First-principles data

## Si(110) surface with each topmost Si atom bonded to one H atom, etch step (*Si)(*SiH)2SiH + H2(g) → (*SiH)2SiH2 + *SiH (H2 breaking the Si-Si back bond), supercell cross-section 1.25 nm²
r2SCAN+rVV10 results
change Δp in the outward component of the cell's electric dipole moment from the starting surface to the activated complex: 0.14 e Å
out-of-plane dipole change per cell with the reaction products still adsorbed (relative to the surface before reaction, positive outwards): -0.04 e Å